| compound | theory | distance to the nearest W atom (at the easiest hop's saddle) [Å] | height above the clean surface's outermost atom (at the easiest hop's saddle) [Å] | Bader charge (at the easiest hop's saddle) [e] | magnitude of its Hirshfeld spin moment (at the easiest hop's saddle) [μB] |
|---|---|---|---|---|---|
| single Ta adatom on the W(211) surface | DFT-PBEsol | 2.46 | 1.16 | 0.29 | 0.00 |